Simulation summary

We ran DFT-r2SCAN on LaPt2Al3 (P6/mmm, no. 191) and found that its resistivity times mean free path along worst axis is 13.2 ×10⁻¹⁶ Ω m². When Ca3AgGa3Ge2 (P-62m) is calculated with DFT-r2SCAN, the permittivity at 633 nm (ε1) is 6.3 and the permittivity at 633 nm (ε2) is 35. We ran DFT-r2SCAN on Li4ZrTiO6 (C2, no. 5) and found that its electron density of states mass is 2.6 m_e, its effective density of conduction states at 300 K is 1.1e+20 per cm³, its distance to the next conduction band is 0.16 eV, its hole mass is 2.2 m_e, its hole density of states mass is 6.1 m_e and its effective density of valence states at 300 K is 3.8e+20 per cm³. When Sr2MgS3 (Pnma) is calculated with DFT-r2SCAN, the elastic constant (C11) is 71.3 GPa, the elastic constant (C12) is 42.1 GPa, the elastic constant (C13) is 32.7 GPa, the elastic constant (C22) is 97.6 GPa, the elastic constant (C23) is 29.5 GPa and the elastic constant (C33) is 77.0 GPa. When B32 LiGa is calculated with DFT-r2SCAN, the bulk modulus is 51 GPa. We ran DFT-r2SCAN on Hf7As4 (C2/m, no. 12) and found that its net moment is 0.1 μB/atom. When Sc2Cr2Co15 (R-3m) is calculated with DFT-r2SCAN, the states at the Fermi level per eV per atom of its element (Sc 3d) is 0.53, the states at the Fermi level per eV per atom of its element (Cr 3d) is 0.81 and the states at the Fermi level per eV per atom of its element (Co 3d) is 0.79. We ran DFT-r2SCAN on Ba2Ga3Si (P-6m2, no. 187) and found that its resistivity times mean free path along worst axis is 141 ×10⁻¹⁶ Ω m². We ran r2SCAN shifted to the HSE06 gap on TbCoH4 (Cmcm, no. 63) and found that its refractive index at long wavelengths is 2.92, its electronic permittivity is 8.54, its refractive index at 589 nm is 3.45, its birefringence at long wavelengths is 0.071, its birefringence at 589 nm is 0.307 and its onset of direct absorption at 1 per μm is 2.04 eV. We ran r2SCAN+rVV10 on C20H32Cl2CuN4O12 (P-1, no. 2) and found that its hole mass (at 7° from [011]) is 8.6 m_e. We ran DFT-r2SCAN on Y3PS6 (Cmc21, no. 36) and found that its mean Bader charge (Y) is 2.05 e, its mean Bader charge (P) is 0.87 e and its mean Bader charge (S) is -1.17 e. When Zr2Ag2Zn15 (R-3m, no. 166) is calculated with DFT-r2SCAN, the calculated band gap is 0.0 eV. When C12H16Cl2O2 (P21/c) is calculated with r2SCAN+rVV10, the quadrupole coupling size (Cl) is 65.3 MHz and the highest NQR line (Cl) is 32.6 MHz. When IrSi64 (R-3m, no. 166) is calculated with DFT-r2SCAN, the states at Fermi level with spin-orbit coupling is 0.14 per eV per atom and the cohesive energy with spin-orbit coupling is 4.64 eV/atom. We ran DFT-r2SCAN on AcNiH4 (P21/m, no. 11) and found that its energy of formation is -0.5 eV/atom. When Mg5Zn2 (C2/c, no. 15) is calculated with DFT-r2SCAN, the unscreened plasma energy of free electrons is 5.19 eV, the least unscreened plasma energy over polarisations is 4.97 eV, the lowest plasmon is 11.35 eV, the plasmonic quality −ε1/ε2 at 633 nm is 1.5, the sunlight absorbed by an opaque piece is 16 % and the daylight through a 10 nm film is 18 %. When CsAsOF4 (P21/c) is calculated with DFT-r2SCAN, the energy above hull is 0.0 meV/atom, the cohesive energy is 3.86 eV/atom and the density is 4.21 g/cm³. We ran r2SCAN+U on Mn3O(SeO3)3 (C2/m, no. 12) and found that its mean Bader basin volume (Mn) is 8.9 Å³, its mean Bader basin volume (Se) is 16.3 Å³ and its mean Bader basin volume (O) is 14.7 Å³. We ran DFT-r2SCAN on Mg6Rh5Ga (Immm, no. 71) and found that its bulk modulus is 116 GPa. We ran DFT-r2SCAN on Zr2AgZn (P4/mmm, no. 123) and found that its calculated band gap is 0.0 eV. We ran r2SCAN shifted to the HSE06 gap on beta-lanthanum scandium borate (R32, no. 155) and found that its refractive index at 589 nm (across c) is 1.85 and its refractive index at 589 nm (along c) is 1.82. Measurements on LaSc3(BO3)4 (phase not stated) find a refractive index of 1.828 (single crystal, at 1000 nm, along x) and a refractive index of 1.828 (single crystal, at 1000 nm, along z). When YbPdSn2 (Cmcm, no. 63) is calculated with DFT-r2SCAN, the unscreened plasma energy of free electrons is 3.94 eV, the least unscreened plasma energy over polarisations is 3.87 eV, the lowest plasmon is 13.24 eV, the sunlight absorbed by an opaque piece is 42 %, the daylight through a 10 nm film is 25 % and the width of hyperbolic range is 0.00 eV. We ran r2SCAN+rVV10 on Ca3Ag4Bi4 (Immm, no. 71) and found that its nearest neighbours (Ag–Bi) is 2.84 Å, its nearest neighbours (Ca–Bi) is 3.27 Å and its nearest neighbours (Ca–Ag) is 3.41 Å. When Y2Mg3Ag4 (P-3m1, no. 164) is calculated with DFT-r2SCAN, the plasma frequency is 4.56 eV, the rms Fermi velocity is 5.26 ×10⁵ m/s, the resistivity times mean free path is 13.7 ×10⁻¹⁶ Ω m², the lowest plasma frequency is 4.48 eV, the highest plasma frequency is 4.60 eV and the resistivity times mean free path along best axis is 13.6 ×10⁻¹⁶ Ω m².